Calculated properties

r2SCAN+rVV10 gives the etch step (*Si)2(*SiBr)SiBr + HBr(g) → (*Si)(*SiBr)SiBr2 + *SiH (HBr breaking the Si-Si back bond) on Si(100)-(2×1), with one Br on each dimer atom (1.18 nm² cell) (remark: other bonds change too; the product probably lies well above its usual form) a zero-point correction to the reaction energy (from the separated reactants to the product) of 0.08 eV.